In2Sr4N in I41/amd, structure optimized with r2SCAN | DFT-r2SCAN | ρ₀λ product along a (constant mean free path approximation) 29.6 ×10⁻¹⁶ Ω m² | ρ₀λ product along c (constant mean free path approximation) 168 ×10⁻¹⁶ Ω m² | resistivity × mean free path (constant MFP, based on direction-averaged conductivity) 40.8 ×10⁻¹⁶ Ω m²
beta-Sn4Ir, structure optimized with r2SCAN | DFT-HSE06 | ρ₀λ product along a (constant mean free path approximation) 20.8 ×10⁻¹⁶ Ω m² | ρ₀λ product along c (constant mean free path approximation) 30.4 ×10⁻¹⁶ Ω m² | resistivity × mean free path (constant MFP, based on direction-averaged conductivity) 23.3 ×10⁻¹⁶ Ω m²